First-principles data

| Formula | Symmetry | Functional | Average Ba Bader charge [e] | Average Sr Bader charge [e] | Average Ca Bader charge [e] |
|---|---|---|---|---|---|
| CaSr6Ba12 | R-3 | r²SCAN | 0.26 | -0.32 | -1.13 |